Computed values

With vdW-DF-C09, we obtain for NiPt3 (P4/mmm) (-0.8% uniaxial strain along [001]) a near-Fermi-level density of states (DOS, window half-width ≈ 0.2 eV) of 1.641 states/eV per atom, a mean magnitude of the group velocity on the Fermi surface of 3.125 10⁵ m/s, a spin polarization ratio near the Fermi energy of -16.27 % and a largest local magnetic moment (spin contribution) of 0.603 Bohr magnetons.
With GGA-PBEsol, we obtain for CdAl2O4 (Imma) (+4.5% biaxial strain in the (001) plane, other dimensions held) a me* of 0.26 m_0.
Calculations on CS2 (Pbcn) (at 6 GPa) with r2SCAN+rVV10 yield a me* of 0.77 m_0.
With HSE12, we obtain for ordered CdSe0.25Te0.75 (P3m1) a calculated band-gap energy of 1.5 eV.
Calculations on MgB2GeO6 (R-3) (+3% shear strain between [1-100] and [0001]) with evGW0@r2SCAN yield a calculated direct band gap of 8.117 eV.
Calculations on ordered Zr0.5Ti0.5MnCo (Pc) with GGA-PBEsol yield a net magnetic moment μ of 0.2 μB/atom.
With r2SCAN+SOC, we obtain for weberite-type La3NbO7 (Pnma) (-1.2% biaxial strain in the (100) plane) (remark: doubtful) a me* of 1.63 m_0.
Calculations on Al2CaHg2Mg (P-3m1) with SevenNet-0 (machine-learned potential) yield a ΔEf of -0.2 eV atom⁻¹.
Calculations on ordered Ga0.625Al0.375Te0.375Se0.625 (P3m1) with MACE-MPA-0+D3(BJ) (machine-learned potential) yield a ΔEf of -0.5 eV atom⁻¹.
With r2SCAN meta-GGA, we obtain for CO8Si3 (C2) a calculated direct band gap of 6.846 eV.
With GGA-PBEsol, we obtain for In2La2Lu2O (I4/mmm) a B0 of 66 GPa.
With DFT-LDA, we obtain for AsMgRb (P4/nmm) a cell volume per atom of 27 Å³ per atom.